Computed values

With r²SCAN, we obtain for LiMg2GaTe4 (I-42m) an ion-clamped dielectric constant (r²SCAN) of 5.68.

With r²SCAN, we obtain for MgCrO4 (Cmcm) an ion-clamped dielectric constant (r²SCAN) of 3.49.

With r²SCAN, we obtain for chalcopyrite AgGaSe2 an ion-clamped dielectric constant (r²SCAN) of 7.68. In the lab, AgGaSe2 (I-42d) shows an electronic permittivity of 6.8 (298 K).

With r²SCAN, we obtain for LaMoO4 (P21/c) an ion-clamped dielectric constant (r²SCAN) of 6.07.

With r²SCAN, we obtain for GaAl2Te3 (C2/m) an ion-clamped dielectric constant (r²SCAN) of 6.79.

Calculations on ordered MgSe0.5S0.5 (R-3m) with r²SCAN yield an ion-clamped dielectric constant (r²SCAN) of 5.33.

With r²SCAN, we obtain for Co3InSnS2 (R-3m) an ion-clamped dielectric constant (r²SCAN) of 30.37.

With r²SCAN, we obtain for Li2CdGeS4 (Pmn21) an ion-clamped dielectric constant (r²SCAN) of 4.58.